Calculated properties

We ran GGA-PBEsol on MoSiC2(11-20) surface (space group P63mc, #186) (4.6 Å film) and found that its surface energy is 1.96 J/m².
When nitrogen-site carbon (CN) (next to 4 Al) in AlInN2 (space group P3m1, #156) (6.25% C) is calculated with GGA-PBE, the maximum spin magnetic moment on a single atom is 0.257 μ_B.
When a 2D form of GeSb2Te4 (space group R3m, #160) (1 layer) is calculated with HSEsol (remark: doubtful), the ionization potential is 5.55 eV.
We ran DFT-LDA on BiSb3S2Te4 (space group Cm, #8) (remark: doubtful: the gap is so narrow that the bands may be crossed or inverted) and found that its computed electronic band gap is 0.08 eV.